Calculated properties

When RhNb$_3$ (space group Fm$\bar{3}$m, cubic) is calculated with DFT-r2SCAN, the lowest optical phonon at the zone centre (negative if imaginary) is 168.7 cm⁻¹, the electron-phonon coupling constant λ is 0.379 and the electrons' mean free path at 300 K is 7.529 nm. We ran DFT-HSE06 on CaSrOTe (space group P6$_3$mc, hexagonal) and found that its lowest optical phonon at the zone centre (negative if imaginary) is 47.05 cm⁻¹.